Computed values

| Crystal | Space group | System | Theory | Result |
|---|---|---|---|---|
| B19 TiAu | Pmma | -3% biaxial strain in the (100) plane | TPSS | magnetic moment per atom 0.43 μ_B/atom |
| In2GaAlSb3P | P1 | - | DFT-PBEsol | longitudinal wave speed c$_L$ in a polycrystal 4.182 km s⁻¹; v$_t$ (polycrystal) 2.321 km s⁻¹; elastic-constant Debye temperature T$_D$ 250.4 K |